crystal, theory, remark, result
the reaction SiH3Br* → SiH2Br* + H* on Si-terminated Mo5Si3(110), harmonic transition-state theory on rev-vdW-DF2, "this method missed its lab check on barriers; the barrier may be too low, as DFT didn't follow the whole path; it probably has a faster way to split", "lg(k_fwd/s⁻¹) at 200 °C 12.7; lg(k_fwd/s⁻¹) at 300 °C 12.7; lg(k_fwd/s⁻¹) at 400 °C 12.7; log10 of the reverse rate coefficient in s⁻¹ per surface site at 300 °C, for unit coverages of the reacting species 6.3; log10 of the reaction probability per gas-surface collision at 300 °C 0.0"
the reaction SiH2F2* → SiH2F* + F* on Mo(321), harmonic transition-state theory on r2SCAN+rVV10//rev-vdW-DF2, the same calculation in rev-vdW-DF2 missed its lab check on barriers; it probably has a faster way to split; further bonds break past the saddle, "lg(k_fwd/s⁻¹) at 200 °C 8.7; lg(k_fwd/s⁻¹) at 300 °C 9.3; lg(k_fwd/s⁻¹) at 400 °C 9.8; log10 of the reverse rate coefficient in s⁻¹ per surface site at 300 °C, for unit coverages of the reacting species -1.5; log10 of the reaction probability per gas-surface collision at 300 °C 0.0"
reaction MoF2* + H* → MoF* + HF* on Si-terminated Mo3Si(110), harmonic transition-state theory on RPBE//rev-vdW-DF2, "the saddle is only one stage's, and another may be higher; DFT didn't follow the whole path", "200 °C forward rate constant per site at unit coverages, log10(k/s⁻¹) 2.1; 300 °C forward rate constant per site at unit coverages, log10(k/s⁻¹) 4.1; 400 °C forward rate constant per site at unit coverages, log10(k/s⁻¹) 5.4; log10 of the reverse rate coefficient in s⁻¹ per surface site at 300 °C, for unit coverages of the reacting species 6.5"
CCHCHC(C)CCHO* fragmentation step giving CCHCHC(C)C* + HCO* on an Ru(0001) slab, harmonic transition-state theory on r2SCAN+rVV10//rev-vdW-DF2, the same calculation in rev-vdW-DF2 missed its lab check on barriers, "lg(k_fwd/s⁻¹) at 200 °C 4.9; lg(k_fwd/s⁻¹) at 300 °C 6.3; lg(k_fwd/s⁻¹) at 400 °C 7.2; log10 of the reverse rate coefficient in s⁻¹ per surface site at 300 °C, for unit coverages of the reacting species 6.5"
HCOOH* fragmentation step giving HCO* + OH* on an Co(0001) slab, harmonic transition-state theory on RPBE//rev-vdW-DF2, "the barrier may be far too high, as the path may not begin at the reactant's lowest pose", "lg(k_fwd/s⁻¹) at 200 °C 0.9; lg(k_fwd/s⁻¹) at 300 °C 2.8; lg(k_fwd/s⁻¹) at 400 °C 4.2; log10 of the reverse rate coefficient in s⁻¹ per surface site at 300 °C, for unit coverages of the reacting species 4.4; log10 of the reaction probability per gas-surface collision at 300 °C -13.4"
CH2NC* fragmentation step giving CH2* + CN* on an W(110) slab, harmonic transition-state theory on RPBE//rev-vdW-DF2, -, "lg(k_fwd/s⁻¹) at 200 °C 7.7; lg(k_fwd/s⁻¹) at 300 °C 8.7; lg(k_fwd/s⁻¹) at 400 °C 9.4; log10 of the reverse rate coefficient in s⁻¹ per surface site at 300 °C, for unit coverages of the reacting species -4.8"
dissociation of adsorbed Si2Cl6 into SiCl2SiCl3* and Cl* on Si-terminated t-MoSi2(112) (tetragonal), harmonic transition-state theory on optB88-vdW//rev-vdW-DF2, the same calculation in rev-vdW-DF2 missed its lab check on barriers; the saddle is mainly another motion than the bond's breaking, "lg(k_fwd/s⁻¹) at 200 °C 8.9; lg(k_fwd/s⁻¹) at 300 °C 9.5; lg(k_fwd/s⁻¹) at 400 °C 9.9; log10 of the reverse rate coefficient in s⁻¹ per surface site at 300 °C, for unit coverages of the reacting species -4.1; log10 of the reaction probability per gas-surface collision at 300 °C -1.5"
"loss of one H atom from adsorbed SiHCl2 to the Ni/Si-terminated NiSi(111) surface, leaving SiCl2* and H*", harmonic transition-state theory on optB88-vdW//rev-vdW-DF2, the same calculation in rev-vdW-DF2 missed its lab check on barriers, "lg(k_fwd/s⁻¹) at 200 °C 8.7; lg(k_fwd/s⁻¹) at 300 °C 9.4; lg(k_fwd/s⁻¹) at 400 °C 9.9; log10 of the reverse rate coefficient in s⁻¹ per surface site at 300 °C, for unit coverages of the reacting species 5.1"